Calculated properties

compound & symmetry & case & method & frequency below which phonons contribute 50% of κ$_{L}$ [1/cm] & frequency below which phonons contribute 90% of κ$_{L}$ [1/cm] \\
\hline
calcium zirconium sulfide (CaZrS$_{3}$) & Pnma & for T = 600 K & r²SCAN & 61 & 189 \\